{"compound": "bare Ir(111)", "system": "surface Ir atom (bonded to 9 Ir, and to O of the adsorbate; 0.1 Å above the adsorbate-free surface's top heavy atom) beside intact adsorbed acetone, coverage 0.98 per nm²", "method": "RPBE ΔSCF on r²SCAN+rVV10 geometries", "Ir 4f7/2 core-level binding energy relative to E_F (calibrated against one experimental peak) [eV]": 60.69, "Ir 4f7/2 BE shift from the substrate signal [eV]": -0.12}